formula & symmetry & system & method & remark & result \\
\hline
low-density non-crystalline InGaZnO4 (mass density 5.24 g/cm³) & - & O atom (neighbours Ga at 1.91 Å (which has 5 O), In at 2.03 Å (5 O), In at 2.15 Å (7 O), In at 2.51 Å (6 O)), melt-quench model no. 2, without defects, 1 eV smearing, energy calibration from the experimental ZnO peak position & LAK with a full core hole on r2SCAN geometries & not checked against measurements; a learned potential made the glass & O K-edge XAS peak cross-section (1st of 3 peaks) 1.18 Mb; oxygen K-edge photoabsorption cross section at peak 2 of 3 0.66 Mb; photoabsorption cross-section σ at the 3rd of 3 O K-edge peaks 0.42 Mb \\
bare a-Al2O3 slab & - & ligand transfer O* + COCl2 → O-COCl* + Cl*, which hands Cl to a top Al atom (originally bonded to 3 O), in-plane supercell area: 1.11 nm2 & ωB97M-V//r2SCAN+rVV10 & not checked against measurements; one patch of a glass that a learned potential made & E_ads before reaction (negative = bound) -1.55 eV; lowest reaction energy found among the sites, separated reactants to product -2.99 eV \\
c-In2O3 & - & F(i)-Mo(In) complex, charge 0, spin 1, on the In site with 6 O at a mean 2.19 Å, about C1 symmetry, nucleus: In with 6 O at 2.13 to 2.23 Å, 3.4 Å from the atom with the most spin & r2SCAN on HSE06 geometries & - & C_Q(¹¹⁵In) 110 MHz; Voronoi atomic spin population ρ 0.009 electrons \\
A-La2O3 & - & Y(La)-N(O) complex, charge 0, spin 1/2, on the O site with 6 La at a mean 2.73 Å, about Cs symmetry, nucleus: La with 6 O at 2.36 to 2.76 Å and 1 N at 2.77 Å, 2.77 Å from the atom with the most spin, mean of 2 alike & PBEsol on HSE06 geometries & the isotropic part lacks core polarization & ¹³⁹La isotropic hyperfine coupling constant 0.03 MHz; lanthanum-139 axial hyperfine parameter b (with A∥ = a + 2b) 12.3 MHz \\
HfC & #225 & tensile loading in the [111] direction, uniaxial stress state & DFT-r2SCAN & - & relative change in volume ΔV/V_0 under 1% tensile strain 0.6 %; relative change in volume ΔV/V_0 under 2.5% tensile strain 1.5 %; relative change in volume ΔV/V_0 under 5% tensile strain 3.2 %; relative change in volume ΔV/V_0 under 7.5% tensile strain 4.9 %; relative change in volume ΔV/V_0 under 10% tensile strain 6.7 %; relative change in volume ΔV/V_0 under 12.5% tensile strain 8.5 % \\
amorphous HfO2 surface with OH at an areal density of 6.7 nm⁻² & - & N atom (bonded to O and Co) of intact adsorbed Co(CO)3(NO), surface concentration Γ = 0.84 nm⁻² & r2SCAN+rVV10 & one small patch, and a learned potential made the glass & bonded N–O distance 1.14 Å; bonded N–Co distance 1.65 Å; Δz above the uppermost heavy atom of the adsorbate-free surface -0.1 Å \\
W(110)-(2×1)-O, 0.5 ML O in threefold hollow sites & - & recoil ejection of O from the surface, kick 50° from the outward normal at a random open azimuth to the outermost O, which has 3 O-W bonds to the surface, 1.13 nm² cell at 0 K, single trajectory after a 9.075 eV recoil & r2SCAN molecular dynamics & - & O kinetic energy perpendicular to the surface at 8.17 fs 2.36 eV; O kinetic energy perpendicular to the surface at 20.85 fs 0.92 eV; O kinetic energy perpendicular to the surface at 38.23 fs 0.50 eV; O kinetic energy perpendicular to the surface at 60.04 fs 0.58 eV; O kinetic energy perpendicular to the surface at 77.02 fs 0.60 eV; O kinetic energy perpendicular to the surface at 97.14 fs 0.57 eV \\
polar Pca2_1 ZrO2(001) slab between the (0001) faces of two hafnium electrodes shorted together & - & 8 cation planes thick, hcp Hf strained to fit the film, abrupt single-domain model, polarization counted from cubic fluorite, planes counted from the interface that the polarization points away from & r2SCAN+rVV10 & not checked against measurements & mean cation Bader charge q_Bader in cation plane 7 2.54 e; mean cation Bader charge q_Bader in cation plane 8 2.05 e \\